{"formula": "orthorhombic CuRu5MoW", "sg": "Amm2, no. 38", "xc": "r2SCAN+SOC", "density of states within about 0.2 eV of the Fermi level [states/eV per atom]": 0.760}